DFT-r2SCAN gives Mn3FeAl4 in P4/mmm a magnetic moment of 0.07 μB per atom. r2SCAN+rVV10 predicts that CaCl2 in Pa-3, No. 205 has a magnetic moment of 0.00 μB per atom. DFT-PBEsol gives ScTa3C4 in R-3m a magnetic moment of 0.00 μB per atom. DFT-r2SCAN predicts that K3NaIr8Zn4Ge8 in P4mm, No. 99 has a magnetic moment of 0.00 μB per atom. DFT-r2SCAN gives CsZr6Se8 in P-3, No. 147 a magnetic moment of 0.00 μB per atom. DFT-r2SCAN gives NaAlSi2As4 in I-4, No. 82 a magnetic moment of 0.00 μB per atom. DFT-r2SCAN predicts that Ba2IrAu2 in Cmcm has a magnetic moment of 0.00 μB per atom. r2SCAN+rVV10 predicts that AgGa4As3Se2 in I-4m2, No. 119 has a magnetic moment of 0.00 μB per atom.